rhombohedral MgHgZn3S5 [R3m] was studied in PBEsol, where its hole mass (harmonic mean over directions) equals 0.453 m_e.
Within PBEsol, rhombohedral Cd5SSe3Te [R3m] (-2.4% uniaxial deformation along [11-20]) is found to have an energy relative to the unstrained cell of 2.192 meV/atom and a uniaxial stress, positive in tension of -1.040 GPa.
rhombohedral Ir3Sn2Pb [R32] was studied in r2SCAN, where its lattice constant a equals 6.989 Å, its lattice constant c equals 16.98 Å, its density equals 14.17 g/cm³ and its mean distance to the nearest neighbour equals 2.694 Å.
monoclinic Cu2ZnGeSe3Te [Cm] (lattice parameters set to Cu2CdGeSe3Te values) was studied in r2SCAN, where its calculated band gap equals 0.00 eV.
columbite-type SnO2 was studied in PBEsol, where its lowest optical phonon at the zone centre (negative if imaginary) equals 135.7 cm⁻¹, its mean lattice thermal conductivity at 300 K equals 22.83 W/(m K) and its mean lattice thermal conductivity at 300 K with a single isotope of each element equals 23.57 W/(m K). In the lab, SnO2 (P42/mnm) shows a thermal conductivity of 30.3 W/(m K) (ceramic, 311 K, 98% SnO2, bulk density 6.62 g/cm3).
Within MACE-MPA-0 (machine-learned potential), rhombohedral ordered Sn0.8Ge0.2S [R-3m] is found to have a formation energy of -0.35 eV/atom.
trigonal SrPb2S3 [P-3m1] was studied in SCAN+rVV10, where its mean electron effective mass equals 0.25 m_e.
Within PET-OMat-S (machine-learned potential), orthorhombic Ga2AlAs3 [Cmc21] is found to have an elastic Debye temperature of 335.9 K.
Within PBEsol, orthorhombic PbO2 [Pnnm] (P = 3 GPa) is found to have a longest distance from Pb to its first shell of neighbours of 2.173 Å and a change in volume of -2.776 %.
rhombohedral La4Sc [R-3m] (P = 2 GPa) was studied in HSE03, where its density of states within about 0.2 eV of the Fermi level equals 1.234 states/eV per atom.
Within HSE06, monoclinic CdPb3SSeTe2 [Cm] is found to have a volume of 31.9 Å³/atom.
tetragonal Pb4ZnS5 [I4] (lattice parameters set to Pb4CdS5 values) was studied in HSE06, where its calculated band gap equals 1.72 eV.
tetragonal Fe2Ni3Cu [P4/mmm] was studied in rev-vdW-DF2, where its net magnetic moment equals 1.09 μB/atom.
ZrTiSi2 [Amm2] was studied in PBEsol (remark: doubtful: it relaxed to a cell whose proportions differ from the given one's by over 8%), where its volume equals 16.0 Å³/atom.
Within SevenNet-0 (machine-learned potential), NaGeO6I [P312] is found to have an elastic constant C44 of 14.06 GPa, a Poisson's ratio (Hill average) of 0.294, a longitudinal speed of sound in a polycrystal of 4.774 km/s, a transverse speed of sound in a polycrystal of 2.577 km/s and an elastic Debye temperature of 361.3 K.
trigonal HfSiC2 [P3m1] (uniaxially strained by +1% along [0001], zero transverse strain) was studied in r2SCAN, where its mean distance to the nearest neighbour equals 1.954 Å, its shortest distance from Hf to its first shell of neighbours equals 2.084 Å and its longest distance from Hf to its first shell of neighbours equals 2.243 Å.